Simulation summary

Q: What does r2SCAN meta-GGA give for Li₂BaPb (space group Pmmn)?
A: The ρ_calc is 5.09 g/cm^3, the formation energy with respect to competing phases is -35 meV atom⁻¹, the cohesive energy of the solid is 2.54 eV atom⁻¹ and the DOS at EF is 0.08 per eV per atom.

Q: What does DFT (PBE) give for NaOCN (space group Ima2)?
A: The formation enthalpy is -0.9 eV atom⁻¹.

Q: What does r2SCAN meta-GGA give for Ca₂LuF₇ (space group Aem2)?
A: The ρ_calc is 5.12 g/cm^3, the formation energy with respect to competing phases is 16 meV atom⁻¹ and the cohesive energy of the solid is 5.75 eV atom⁻¹.

Q: What does DFT-LDA give for Sc₂Zr₃Co₁₃ (space group P3m1) (remark: the magnetic order is undecided)?
A: The largest atom-resolved magnetic moment is 1.53 μ_B, the magnetization is 0.00 T, the absolute value of the spin polarization at EF is 0.0 % and the energy change from FM to the most stable non-FM ordering is -1 meV per magnetic atom.